Crystal  Case  Theory  Remark  Result
Zr replacing Al near the interface of an amorphous ZrO2 layer on amorphous Al2O3  1.0 Å into the amorphous Al2O3 from interface 1, at a site bonded to 5 O, Fermi level at the VBM of amorphous ZrO2, against hcp Zr and fcc Al  HSE  one site in one model; not converged with the cell's size; a hybrid's energy for a metal is a doubtful reference; not checked against measurements  E_f (q = -1) 4.94 eV
adsorbed atomic H on Si-terminated NbSi2(10-12) precovered with 3.9 × 10¹⁴ Cl atoms/cm²  1.53 nm² cell  rev-vdW-DF2  this method missed its lab check on clean surfaces  reaction energy of formation from gaseous H2 -0.21 eV; E_ads − E_ads(clean surface), positive if weaker 0.24 eV
a Si vacancy near the interface of SiO2 on relaxed Si0.5Ge0.5(001)  8.9 Å into the Si0.5Ge0.5 from interface 2, at a site bonded to 2 Ge + 2 Si, Fermi level at the VBM of Si0.5Ge0.5, against Si  r²SCAN  one site in one model; not converged with the cell's size; not checked against measurements  E_f (q = -1) 3.69 eV
Al(CH3)3F adsorbed on Al-terminated D023-ZrAl3(110)  -  RPBE//rev-vdW-DF2  the same calculation in rev-vdW-DF2 missed its lab check  formation energy referenced to solid Al and gas-phase CH4, HF and H2 0.26 eV
atomic N adsorbed on Ru(0001) precovered with 2.9 CH2CHCH2 per nm²  1.02 nm² cell  r2SCAN+rVV10//rev-vdW-DF2  the same calculation in rev-vdW-DF2 missed its lab check on clean surfaces  energy of formation from NH3(g) and H2(g) -0.37 eV; E_ads − E_ads(clean surface), positive if weaker 0.01 eV
SiH3SiHSiH3 on Si-terminated tetragonal MoSi2(112) in the presence of preadsorbed chlorine (8.1 × 10¹⁴ atoms/cm²)  1.24 nm² cell  r2SCAN+rVV10//rev-vdW-DF2  the same calculation in rev-vdW-DF2 missed its lab check on clean surfaces; the surface itself rearranges; the layer rearranges into a higher form than its reference, and a lower one may exist; the layer has a lower arrangement that the search missed; may include a further rebuilding of the surface  energy of formation from SiH4(g) and H2(g) -0.15 eV; E_ads − E_ads(clean surface), positive if weaker 0.94 eV
cyclic CH2CH2CHCHCH adsorbed on the Ir(100) surface  -  rev-vdW-DF2  this method missed its lab check  energy of formation from CH4(g) and H2(g) 3.12 eV
CH3CH(CH2)NCHCNC(CH3)CH3 adsorbed on the Co/Si termination of CoSi2(110)  -  rev-vdW-DF2  this method missed its lab check  formation energy E_f with respect to gaseous CH4, NH3 and H2 6.80 eV
Mo(HI)NI adsorbed on the Mo/N-terminated (001) surface of β-Mo2N  -  optB88-vdW//rev-vdW-DF2  the same calculation in rev-vdW-DF2 missed its lab check; some starts fell apart, so it may be short-lived  formation energy referenced to solid Mo and gas-phase HI, NH3 and H2 -1.83 eV
COOH adsorbed on Mo(321) precovered with 3.0 (CH3)3CN per nm²  1.67 nm² cell  r2SCAN+rVV10//rev-vdW-DF2  the same calculation in rev-vdW-DF2 missed its lab check on clean surfaces; the layer rearranges into a lower form than its reference; the search may have missed a lower arrangement of the layer  formation energy E_f with respect to gaseous H2O, CH4 and H2 0.74 eV
Al(CH3)/Rh(100)  -  rev-vdW-DF2  this method missed its lab check  energy of formation from Al(s), CH4(g) and H2(g) -1.75 eV
SiClI2 adsorbed on the Si-terminated HfSi(210) surface (b < c < a)  -  optB88-vdW//rev-vdW-DF2  the same calculation in rev-vdW-DF2 missed its lab check; some starts fell apart, so it may be short-lived  ΔE_form (ref. HCl(g), SiH4(g), HI(g), H2(g)) -4.70 eV
interstitial H in amorphous In-Mg-O with an In/Mg atomic ratio of 5/1  mean over sites, Fermi level at the conduction band minimum, against ½H2  HISS  a learned potential made the glass; not checked against measurements  E_f (q = +1) -0.79 eV; q = -1 formation energy (hydride-only data for q = -1) 1.16 eV
Al(hfac) adsorbed on Al/Cu-terminated θ-CuAl2(101)  hfac: hexafluoroacetylacetonate  optB88-vdW//rev-vdW-DF2  the same calculation in rev-vdW-DF2 missed its lab check  E_form (ref. Al(s), H2O(g), CH4(g), HF(g), H2(g)) 6.59 eV
O interstitial near the amorphous Al2O3/amorphous InGaZn4O7 interface  0.1 Å into the amorphous Al2O3 from interface 1, bonded to 2 O at charge +2, bonded to 2 Al + 3 Zn at charge -2, Fermi level at the VBM of amorphous InGaZn4O7, against O2 molecules  HISS  one site in one model; its depth differs with its charge; not checked against measurements  E_f (q = +1) 0.13 eV
CH3CHCHC adsorbed on the Al/Ru termination of RuAl(110)  -  rev-vdW-DF2  this method missed its lab check  energy of formation from CH4(g) and H2(g) 3.11 eV